Simulation summary

With rev-vdW-DF2, we obtain for Al2Ru (#139) a theoretical gap between the highest occupied and lowest unoccupied levels of 0.000 eV.
Calculations on a neutral Al vacancy (site 1 of 5) in Al5NAs4 (Cm) (30-atom cell) with r2SCAN+D3(BJ)-ATM yield a theoretical gap between the highest occupied and lowest unoccupied levels of 0.000 eV.
With AM05, we obtain for a neutral Sn vacancy in S3SeSnZr (#44) (calculated in a cell of 24 atoms) a theoretical gap between the highest occupied and lowest unoccupied levels of 0.000 eV.
Calculations on a neutral Al vacancy (site 6 of 7) in Al7As5Sb2 (#160) (calculated in a cell of 42 atoms) with PBEsol yield a theoretical gap between the highest occupied and lowest unoccupied levels of 0.000 eV.
Calculations on Ga substituting for Al (13-fold site) in Mn3Al9Si (P63/mmc) (1 in 18) with HSE06 (remark: doubtful: the moment doesn't fit the electron count, so bands are partly filled on this k-mesh) yield a theoretical gap between the highest occupied and lowest unoccupied levels of 0.000 eV, a net spin magnetic moment per cell of 11.25 Bohr magnetons and a highest spin magnetic moment among all atomic sites of 2.531 Bohr magnetons.
Calculations on Ge substituting for Al (next to 1 As and 3 P) in In2AlPAs2 (P3m1) (1 in 8) with B3LYP yield a theoretical gap between the highest occupied and lowest unoccupied levels of 0.000 eV.
With SOGGA, we obtain for a two-dimensional crystal of SeTeZr a theoretical gap between the highest occupied and lowest unoccupied levels of 0.000 eV.
With GW (G0W0@HSE06), we obtain for an As substitutional on O (site 2 of 4) in alpha-O6SrTa2 (sublattice concentration 1/24) a theoretical gap between the highest occupied and lowest unoccupied levels of 2.223 eV.
With PBEsol, we obtain for a Cu substitutional on Ge (site 2 of 2) in Co2GeSi (#146) (sublattice concentration 1/8) (remark: doubtful: the moment doesn't fit the electron count, so bands are partly filled on this k-mesh) a theoretical gap between the highest occupied and lowest unoccupied levels of 0.000 eV.
With PBEsol, we obtain for neutral In on the As site (site 3 of 5) in As5GaIn4 (#8) (calculated in a cell of 30 atoms) a theoretical gap between the highest occupied and lowest unoccupied levels of 0.000 eV.
Calculations on neutral Sb on the Se site in CuSbSe (#62) (calculated in a cell of 24 atoms) with r2SCAN yield a theoretical gap between the highest occupied and lowest unoccupied levels of 0.000 eV.
Calculations on a neutral Ge-on-S antisite (site 1 of 2) in Sn3GeS2Se6 (P3m1) (36-atom cell) with LDA yield a theoretical gap between the highest occupied and lowest unoccupied levels of 0.000 eV.